Within r2SCAN meta-GGA, CdPtSr in P-62m (wavelength: 633, thickness: 10) is found to have a chroma √(a*² + b*²) of 16, a solar absorptance αs (flat surface) of 41 %, a luminous transmittance in daylight (10 nm film) of 37 %, a width of the hyperbolic energy window of 0.00 eV and a reflectance contrast between polarisations at 633 nm of 19 points.
When FeS2Tl (raguinite) is measured, the density is 6.4 g/cm³ (measured specific gravity). FeS2Tl in C2/m was studied in r2SCAN+rVV10, where its mass per unit volume equals 5.75 g/cc, its E_compound − E_competing phases equals -31 meV/atom and its cohesive energy (E_coh) equals 3.92 eV per atom.
ClNbO4 in C2 was studied in r2SCAN+rVV10, where its wavenumber of the softest optical phonon equals 38 cm^-1, its highest zone-centre phonon wavenumber with the longitudinal-optical (LO) correction equals 970 cm^-1, its total hyperbolic bandwidth equals 740 cm^-1 and its lowest IR-active phonon frequency equals 38 cm^-1.
AgCu3Ga6O9 in P21/m (wavelength: 633, thickness: 10) was studied in r2SCAN meta-GGA, where its CIELAB a* equals 21, its b* equals 27, its chroma √(a*² + b*²) equals 34, its solar absorptance αs (flat surface) equals 51 %, its luminous transmittance in daylight (10 nm film) equals 82 % and its width of the hyperbolic energy window equals 0.52 eV.
Within HSE06 hybrid DFT, O6Pa2Sn in P-31m is found to have a calculated band gap of 3.19 eV.
AlAsCl6 in P-3 was studied in r2SCAN+rVV10, where its E_form equals -1.36 eV per atom.
Within DD-r2SCANH with spin-orbit coupling, Li3MgN3Zn2 in Imm2 is found to have a calculated band gap of 2.92 eV.
F2OTl4 in R-3m was studied in r2SCAN+rVV10, where its E_form equals -1.23 eV per atom.